DFT results

formula	symmetry	system	theory	average volume per atom [Å³/atom]
MgLa2HfO6	R-3	-	r²SCAN+D3(BJ)-ATM	13.0
HfTi3Si2C6	P3m1	-0.75% biaxial strain in the (0001) plane	DFT-r2SCAN	12.5